Formula	Case	Method	Residual Al vacancy count	Residual O vacancy count	Final N_int + N_off-site + N_antisite	Number of same-species replacements	Final displacement of the primary knock-on atom [angstrom]
aluminum(III) oxide (Al2O3)	struck O lattice atom, corundum structure, bonded to 4 Al, 190-atom cell at 0 K, kicked along [-0.2 -0.8 1 -0.17], 61° from pointing at a bonded neighbour, on a line that passes 0.9 Å from the Al atom 3.1 Å ahead, one trajectory after a recoil of 24.8 eV	r²SCAN molecular dynamics	0.00	1	2	0.00	2.5